Computed values

When Ti(N(CH3)2)2Cl2 adsorbed on Si-terminated C54-TiSi2(111) is calculated with rev-vdW-DF2, the shortest titanium-titanium bond from adsorbate to surface is 2.79 Å, the d_min(Ti–Si), adsorbate Ti to surface Si is 2.79 Å, the d_min(N–Si), adsorbate N to surface Si is 1.85 Å, the maximum Ti–N bond distance in the adsorbate is 2.30 Å, the maximum C–N bond distance in the adsorbate is 1.49 Å and the maximum Ti–Cl bond distance in the adsorbate is 2.27 Å. When TiCl adsorbed on the Al-terminated (110) surface of γ-TiAl is calculated with rev-vdW-DF2, the shortest titanium-titanium bond from adsorbate to surface is 2.62 Å, the d_min(Ti–Al), adsorbate Ti to surface Al is 2.78 Å and the Ti–Cl bond length in the adsorbate is 2.23 Å. When Ti(CH3) adsorbed on Al-terminated Al3Ti(110) is calculated with rev-vdW-DF2, the shortest titanium-titanium bond from adsorbate to surface is 2.46 Å, the d_min(Ti–Al), adsorbate Ti to surface Al is 2.69 Å, the d_min(C–Al), adsorbate C to surface Al is 2.20 Å, the Ti–C bond length in the adsorbate is 2.18 Å and the maximum C–H bond distance in the adsorbate is 1.12 Å. When TiCl4/Ti(0001), clean surface (molecular adsorption, coverage 0.84 nm⁻²) is calculated with r2SCAN+rVV10 (remark: partly dissociated, with a bond stretched by over 18%; may include a change of the slab's magnetic state; the slab's magnetism is unchecked; the slab's magnetism is probably much exaggerated; at best metastable, as a reacted form is lower in r2SCAN+rVV10), the shortest bond from adsorbate Ti to surface Ti is 2.53 Å, the d_min(Cl_ads-Ti_surf) is 2.50 Å and the largest change in titanium-chlorine bond length on adsorption is 0.459 Å.